Formula	Space group	Case	Functional	Remark	Result
PdAgZn2	Fm-3m	(110) surface, 4.3 Å film	DFT (PBEsol)	-	work function 4.3 eV
D03 Fe3Si	-	indium replacing silicon, 12.5% In	mBEEF	doubtful: the cells may be in different spin or electronic states, so their differences needn't come from the stated change	net spin moment of the cell 49.02 μB; largest spin moment on one atom 2.558 μB
orthorhombic La3NbO7	Cmcm	neutral missing niobium atom, 44-atom cell, from the pure elements	hybrid DFT (HSE06)	doubtful: it includes the strain energy of another functional's geometry	formation energy 18.0 eV
monoclinic HCrO2	Cc	neutral interstitial oxygen, 32-atom cell, from the pure elements	DFT (PBEsol)	doubtful: it relaxed to a cell whose proportions differ from the given one's by over 8%	formation energy 3.1 eV